Formula & System & Method & Remark & Result \\
\hline
bare Ru(0001) & gain peak (mostly the symmetric N-H stretch of NH2 bonded to two Ru) in the infrared difference spectrum (after less before, reacting groups only, field normal to the surface, 20 cm-1 line width) of the step N2H4 → NH2* + NH2* (N2H4 dissociates at its N-N bond), 1.0 nm² cell & r²SCAN+rVV10 & such values missed their lab check in r2SCAN+rVV10; the product may have lower forms & harmonic wavenumber 3405 cm-1 \\
SiO2(101) (α-cristobalite, 4.9 single silanols/nm²) & band of the rock of CH3 bonded to C (mixed with the Si-O stretch of O bonded to Al and Si; the 2nd highest in wavenumber of 5 such; 3 modes per cell) at the reacting site after the step O-SiMe3* + [AlMe2(OiPr)]2 → O-Al2Me3(OiPr)2* + SiMe4 (earlier: SiMe3(NMe2) binds at O-H and loses NMe2 as HNMe2), in-plane cell area of 1.6 nm² & r²SCAN+rVV10 & such values missed their lab check in r2SCAN+rVV10; the product may have lower forms & harmonic wavenumber (intensity-weighted mean) 1132 cm-1 \\